Computed values

- La3Zn2Ge (space group P4/mmm): SG4 formation energy -0.43 eV/atom
- Cr2MoFe intermetallic (space group Fm-3m): r²SCAN (remark: not the ground state; doubtful) formation energy 0.29 eV/atom